Cu₃InO₂ (R3̄m, no. 166), (0001) slab, 6.5 Å thick layer by PBE+U (remark: doubtful: it includes the strain energy of another functional's geometry) → surface energy 0.16 J/m²
cubic zirconium nitride, (001) slab, 4.6 Å thick layer by PBE → surface energy 1.40 J/m²
strontium zinc tungstate (P2₁/c, no. 14), (010) slab, 5.6 Å thick layer by PBE → surface energy 0.80 J/m²
ZnHgTe2 (R3m), (11-20) surface, 4.5 Å film by PBE → surface energy 0.11 J/m²